| Formula | Symmetry | Case | Theory | Remark | Result |
|---|---|---|---|---|---|
| AlRu | Pm-3m | isotropic in-plane tensile strain, (110) orientation, out-of-plane lattice spacing optimized | r2SCAN meta-GGA | run without spin, though a magnetic state lies lower at the highest stress | average biaxial true stress at 0.8% equibiaxial strain 3.28 GPa; average biaxial true stress at 2% equibiaxial strain 7.72 GPa; average biaxial true stress at 4% equibiaxial strain 14.0 GPa; average biaxial true stress at 6% equibiaxial strain 18.8 GPa |
| MoSi2 | I4/mmm | C11b structure, in biaxial tension in (001), equal strains in the plane, free along its normal | r2SCAN meta-GGA | - | average biaxial true stress at 12% equibiaxial strain 33.3 GPa; average biaxial true stress at 14% equibiaxial strain 34.2 GPa; average biaxial true stress at 16% equibiaxial strain 34.2 GPa; average biaxial true stress at 18% equibiaxial strain 33.3 GPa |
| Al2O3 | R-3c | corundum-type structure, in biaxial tension in (10-10), equal strains in the plane, free along its normal | r2SCAN meta-GGA | past the first instability in r2SCAN | average biaxial true stress at 12% equibiaxial strain 5.62 GPa |
| Al | Fm-3m | in biaxial tension in (110), equal strains in the plane, free along its normal | RPBE | past the first instability in r2SCAN | average biaxial true stress at 26% equibiaxial strain 10.4 GPa |
| WSi2 | I4/mmm | C11b-type structure, isotropic in-plane tensile strain in (100), perpendicular lattice spacing optimized | RPBE | - | average biaxial true stress at 0.8% equibiaxial strain 3.91 GPa; average biaxial true stress at 2% equibiaxial strain 9.20 GPa; average biaxial true stress at 4% equibiaxial strain 16.4 GPa; average biaxial true stress at 6% equibiaxial strain 21.7 GPa; average biaxial true stress at 8% equibiaxial strain 25.6 GPa |
| TiN | Fm-3m | isotropic in-plane tensile strain, (111) orientation, out-of-plane lattice spacing optimized | r2SCAN meta-GGA | past the first instability in r2SCAN | average biaxial true stress at 20% equibiaxial strain 53.0 GPa |
| TiSi2 | Fddd | C54 structure, axes b < a < c, in biaxial tension in (010), equal strains in the plane, free along its normal | DFT (PBEsol) | past the first instability in r2SCAN | average biaxial true stress at 10% equibiaxial strain 22.2 GPa; average biaxial true stress at 12% equibiaxial strain 23.1 GPa; average biaxial true stress at 14% equibiaxial strain 23.5 GPa; average biaxial true stress at 16% equibiaxial strain 23.6 GPa; average biaxial true stress at 18% equibiaxial strain 23.1 GPa; average biaxial true stress at 20% equibiaxial strain 22.6 GPa |
| NiSi | Pnma | MnP-type cell with c > a > b, balanced biaxial tensile strain in (100), normal direction unconstrained | RPBE | not well converged with the k-mesh, so an early peak may not be real | average biaxial true stress at 7.5% equibiaxial strain 11.5 GPa; average biaxial true stress at 7.8% equibiaxial strain 11.2 GPa; average biaxial true stress at 8% equibiaxial strain 10.5 GPa |
| Si | Fd-3m | in biaxial tension in (111), equal strains in the plane, free along its normal | r2SCAN meta-GGA | - | average biaxial true stress at 12% equibiaxial strain 16.9 GPa; average biaxial true stress at 14% equibiaxial strain 17.8 GPa; average biaxial true stress at 16% equibiaxial strain 18.4 GPa; average biaxial true stress at 18% equibiaxial strain 18.7 GPa; average biaxial true stress at 20% equibiaxial strain 18.7 GPa; average biaxial true stress at 22% equibiaxial strain 18.5 GPa |
| Ga2O3 | C2/m | β-gallia-type structure, axes b < c < a, β = 104°, in biaxial tension in (010), equal strains in the plane, free along its normal | RPBE | - | average biaxial true stress at 0.8% equibiaxial strain 2.39 GPa; average biaxial true stress at 2% equibiaxial strain 5.69 GPa; average biaxial true stress at 4% equibiaxial strain 10.5 GPa; average biaxial true stress at 6% equibiaxial strain 14.2 GPa |
| Ir | Fm-3m | isotropic in-plane tensile strain, (111) orientation, out-of-plane lattice spacing optimized | DFT (PBEsol) | - | average biaxial true stress at 0.8% equibiaxial strain 6.55 GPa; average biaxial true stress at 2% equibiaxial strain 15.1 GPa; average biaxial true stress at 4% equibiaxial strain 26.6 GPa; average biaxial true stress at 6% equibiaxial strain 35.2 GPa |
| Ge | Fd-3m | isotropic in-plane tensile strain, (111) orientation, out-of-plane lattice spacing optimized | DFT (PBEsol) | - | average biaxial true stress at 0.8% equibiaxial strain 1.24 GPa; average biaxial true stress at 2% equibiaxial strain 2.96 GPa; average biaxial true stress at 4% equibiaxial strain 5.30 GPa; average biaxial true stress at 6% equibiaxial strain 7.22 GPa; average biaxial true stress at 8% equibiaxial strain 8.78 GPa; average biaxial true stress at 10% equibiaxial strain 9.94 GPa |
| CoSi2 | Fm-3m | fluorite-type structure, in biaxial tension in (111), equal strains in the plane, free along its normal | RPBE | past the first instability in r2SCAN | average biaxial true stress at 6% equibiaxial strain 15.6 GPa; average biaxial true stress at 8% equibiaxial strain 19.2 GPa; average biaxial true stress at 10% equibiaxial strain 22.4 GPa; average biaxial true stress at 12% equibiaxial strain 24.8 GPa; average biaxial true stress at 14% equibiaxial strain 26.6 GPa; average biaxial true stress at 16% equibiaxial strain 27.5 GPa |
| W | Im-3m | in biaxial tension in (111), equal strains in the plane, free along its normal | RPBE | past the first instability in r2SCAN | average biaxial true stress at 12% equibiaxial strain 41.7 GPa; average biaxial true stress at 14% equibiaxial strain 44.4 GPa; average biaxial true stress at 16% equibiaxial strain 46.2 GPa; average biaxial true stress at 18% equibiaxial strain 47.1 GPa; average biaxial true stress at 20% equibiaxial strain 47.2 GPa; average biaxial true stress at 22% equibiaxial strain 46.6 GPa |
| GaAs | F-43m | isotropic in-plane tensile strain, (111) orientation, out-of-plane lattice spacing optimized | DFT (PBEsol) | - | average biaxial true stress at 0.8% equibiaxial strain 1.24 GPa; average biaxial true stress at 2% equibiaxial strain 2.94 GPa; average biaxial true stress at 4% equibiaxial strain 5.37 GPa; average biaxial true stress at 6% equibiaxial strain 7.32 GPa; average biaxial true stress at 8% equibiaxial strain 8.89 GPa; average biaxial true stress at 10% equibiaxial strain 10.1 GPa |
| InP | F-43m | in biaxial tension in (100), equal strains in the plane, free along its normal | RPBE | - | average biaxial true stress at 23% equibiaxial strain 9.66 GPa; average biaxial true stress at 24% equibiaxial strain 1.61 GPa |